DFT results

| crystal | space group | method | shear modulus [GPa] | Young's modulus [GPa] |
|---|---|---|---|---|
| BaZn3Al2 | P6/mmm | r2SCAN+rVV10 | 34 | 85 |